Computed values

formula & symmetry & case & method & cleavage energy E$_{cl}$ [J/m²] \\
\hline
HfSSe & P$\bar{3}$m1 & nanosheet, layer number N = 1 & LDA & 0.21 \\